Calculated properties

Si(100)-(2×1), with one H on each dimer atom, after replacing 5.1 H per nm² by I, reaction H(surface) + HI(g) → I(surface) + H2(g), 1.18 nm² cell
functional: RPBE//r²SCAN+rVV10
remark: r2SCAN+rVV10 missed its lab check on metals
ΔEr averaged over coverage from 0 to this value: -0.54 eV
mean energy of reaction for raising the coverage from 3.4 per nm² to this value: -0.29 eV

initially clean anatase TiO2(101) after adsorption of 3.4 HBr/nm², reaction HBr(g) → HBr(surface, split or whole), in-plane supercell area: 1.16 nm2
functional: r²SCAN+rVV10
remark: not checked against measurements
ΔEr averaged over coverage from 0 to this value: -1.29 eV
mean energy of reaction for raising the coverage from 2.6 per nm² to this value: -1.34 eV

(2×1) O/Mo(110) surface (1/2 ML O in 3-fold hollows) with an additional 21.5 adsorbed F per nm², reaction HF(g) → F(surface) + 1/2 H2(g), in-plane supercell area: 1.12 nm2
functional: r²SCAN+rVV10
remark: this method missed its lab check; a rebuilt layer, which a real surface needn't reach
ΔEr averaged over coverage from 0 to this value: -0.78 eV

bare Pt(111) following oxygen adsorption, 5.0 × 10¹⁴ cm⁻² O added, reaction 1/2 O2(g) → O(surface), in-plane supercell area: 0.80 nm2
functional: r²SCAN+rVV10
remark: this method missed its lab check; r2SCAN+rVV10's magnetism here may be an artefact
ΔEr averaged over coverage from 0 to this value: -1.22 eV
mean energy of reaction for raising the coverage from 3.7 per nm² to this value: -0.83 eV

bare Ir(100) following hydrogen adsorption, 6.8 × 10¹⁴ cm⁻² H added, reaction 1/2 H2(g) → H(surface), in-plane supercell area: 1.18 nm2
functional: r²SCAN+rVV10
remark: this method missed its lab check
ΔEr averaged over coverage from 0 to this value: -0.80 eV
mean energy of reaction for raising the coverage from 3.4 per nm² to this value: -0.78 eV

AlN(10-10), with one OH on each top Al and one H on each top N, after replacing 2.2 OH per nm² by Cl, reaction OH(surface) + 1/2 Cl2(g) → Cl(surface) + 1/2 O2(g) + 1/2 H2(g), in-plane supercell area: 0.93 nm2
functional: RPBE//r²SCAN+rVV10
remark: not checked against measurements; the starting surface has a lower form
ΔEr averaged over coverage from 0 to this value: 1.36 eV

bare Al(111) following oxygen adsorption, 29.0 × 10¹⁴ cm⁻² O added, reaction H2O(g) → O(surface) + H2(g), in-plane supercell area: 0.83 nm2
functional: rev-vdW-DF2//r²SCAN+rVV10
remark: r2SCAN+rVV10 missed its lab check; a rebuilt layer, which a real surface needn't reach
ΔEr averaged over coverage from 0 to this value: -2.63 eV

initially bare amorphous InGaZnO4, after adsorbing 1.7 HCl per nm², reaction HCl(g) → HCl(surface, split or whole), 1.16 nm² cell
functional: r²SCAN+rVV10
remark: not checked against measurements; a rebuilt layer, which a real surface needn't reach; one patch of a glass that a learned potential made
ΔEr averaged over coverage from 0 to this value: -2.41 eV
mean energy of reaction for raising the coverage from 0.9 per nm² to this value: -2.19 eV

amorphous HfO2 with an initial OH coverage of 6.7 nm⁻², after substitution of 6.7 OH/nm² by F, reaction OH(surface) + HF(g) → F(surface) + H2O(g), in-plane supercell area: 1.20 nm2
functional: rev-vdW-DF2//r²SCAN+rVV10
remark: not checked against measurements; a rebuilt layer, which a real surface needn't reach; one patch of a glass that a learned potential made
ΔEr averaged over coverage from 0 to this value: -0.35 eV
mean energy of reaction for raising the coverage from 5.0 per nm² to this value: -0.13 eV

bare Cu(111) following sulfur adsorption, 4.6 × 10¹⁴ cm⁻² S added, reaction 1/2 S2(g) → S(surface), in-plane supercell area: 0.66 nm2
functional: RPBE//r²SCAN+rVV10
remark: r2SCAN+rVV10 missed its lab check
ΔEr averaged over coverage from 0 to this value: -1.47 eV
mean energy of reaction for raising the coverage from 1.5 per nm² to this value: -1.47 eV

(111) surface of cubic bixbyite In2O3, initially clean, after substitution of 2 Cl for each of 0.6 O atoms per nm², reaction O(surface) + 2 HCl(g) → 2 Cl(surface) + H2O(g), in-plane supercell area: 1.78 nm2
functional: (RPA+rSE)@PBEsol//r²SCAN+rVV10
remark: not checked against measurements
ΔEr averaged over coverage from 0 to this value: -2.83 eV

rearranged form of α-cristobalite SiO2(101) with NH2, after replacing 3.7 NH2 per nm² by Cl, reaction NH2(surface) + 1/2 Cl2(g) → Cl(surface) + 1/2 N2(g) + H2(g), 1.63 nm² cell
functional: RPBE//r²SCAN+rVV10
remark: not checked against measurements; the surface is metastable, as it has a lower form
ΔEr averaged over coverage from 0 to this value: -0.44 eV

MgO(100), starting from the clean surface, with 5.7 O per nm² each exchanged for 2 Cl, reaction O(surface) + Cl2(g) → 2 Cl(surface) + 1/2 O2(g), in-plane supercell area: 1.41 nm2
functional: HSE06//r²SCAN+rVV10
remark: not checked against measurements; a rebuilt layer, which a real surface needn't reach
ΔEr averaged over coverage from 0 to this value: -0.26 eV

TiN(100), starting from the clean surface, with 2.8 N per nm² each exchanged for 2 O, reaction N(surface) + 2 H2O(g) → 2 O(surface) + NH3(g) + 1/2 H2(g), in-plane supercell area: 0.71 nm2
functional: r²SCAN+rVV10
remark: not checked against measurements; a rebuilt layer, which a real surface needn't reach
ΔEr averaged over coverage from 0 to this value: -1.60 eV
mean energy of reaction for raising the coverage from 1.4 per nm² to this value: -1.62 eV

rearranged form of amorphous Si3N4 with NH2 and NH, after adsorbing 0.9 HCl per nm², reaction HCl(g) → HCl(surface, split or whole), 1.16 nm² cell
functional: HSE06//r²SCAN+rVV10
remark: not checked against measurements; a rebuilt layer, which a real surface needn't reach; its edge-sharing tetrahedra may be unusually reactive; one patch of a glass that a learned potential made
ΔEr averaged over coverage from 0 to this value: -1.97 eV

initially bare amorphous Al2O3 surface after substitution of 2 Cl for each of 5.4 O atoms per nm², reaction O(surface) + 2 HCl(g) → 2 Cl(surface) + H2O(g), in-plane supercell area: 1.11 nm2
functional: rev-vdW-DF2//r²SCAN+rVV10
remark: not checked against measurements; a rebuilt layer, which a real surface needn't reach; one patch of a glass that a learned potential made
ΔEr averaged over coverage from 0 to this value: -0.79 eV
mean energy of reaction for raising the coverage from 2.7 per nm² to this value: -0.17 eV

Si0.5Ge0.5(100)-(2×1), with one Cl on each dimer atom, after adsorbing 0.8 O per nm², reaction O(g) → O(surface), 1.23 nm² cell
functional: rev-vdW-DF2//r²SCAN+rVV10
remark: r2SCAN+rVV10 missed its lab check on metals; a rebuilt layer, which a real surface needn't reach; one random arrangement of the alloy
ΔEr averaged over coverage from 0 to this value: -6.59 eV

InP(110) slab with 0.7 HF per nm² adsorbed on its originally bare surface, reaction HF(g) → HF(surface, split or whole), in-plane supercell area: 1.47 nm2
functional: rev-vdW-DF2//r²SCAN+rVV10
remark: r2SCAN+rVV10 missed its lab check on metals
ΔEr averaged over coverage from 0 to this value: -0.81 eV

clean p(2×2)-reconstructed Ge(100) surface with asymmetric (buckled) dimers after uptake of 3.1 N atoms/nm², reaction NH3(g) → N(surface) + 3/2 H2(g), in-plane supercell area: 1.28 nm2
functional: HSE06//r²SCAN+rVV10
remark: r2SCAN+rVV10 missed its lab check on metals; a rebuilt layer, which a real surface needn't reach
ΔEr averaged over coverage from 0 to this value: 1.44 eV

initially bare W(110), after adsorbing 10.6 O per nm², reaction 1/2 O2(g) → O(surface), 0.85 nm² cell
functional: r²SCAN+rVV10
remark: this method missed its lab check
ΔEr averaged over coverage from 0 to this value: -4.39 eV
mean energy of reaction for raising the coverage from 7.1 per nm² to this value: -4.12 eV

bare Ru(0001) following bromine adsorption, 11.9 × 10¹⁴ cm⁻² Br added, reaction 1/2 Br2(g) → Br(surface), in-plane supercell area: 0.76 nm2
functional: rev-vdW-DF2//r²SCAN+rVV10
remark: r2SCAN+rVV10 missed its lab check; a rebuilt layer, which a real surface needn't reach
ΔEr averaged over coverage from 0 to this value: -1.39 eV
mean energy of reaction for raising the coverage from 7.9 per nm² to this value: -0.15 eV

fluorinated wurtzite-type ZnO(10-10) (restructured, F-bearing) after a surface HF uptake of 3.0 molecules/nm², reaction HF(g) → HF(surface, split or whole), in-plane supercell area: 1.34 nm2
functional: HSE06//r²SCAN+rVV10
remark: not checked against measurements; a rebuilt layer, which a real surface needn't reach
ΔEr averaged over coverage from 0 to this value: -0.97 eV
mean energy of reaction for raising the coverage from 1.5 per nm² to this value: -0.83 eV

GaN(10-10), starting from the clean surface, with 3.0 N per nm² each exchanged for 3 Cl, reaction N(surface) + 3/2 Cl2(g) → 3 Cl(surface) + 1/2 N2(g), in-plane supercell area: 0.99 nm2
functional: HSE06//r²SCAN+rVV10
remark: not checked against measurements; a rebuilt layer, which a real surface needn't reach
ΔEr averaged over coverage from 0 to this value: -5.21 eV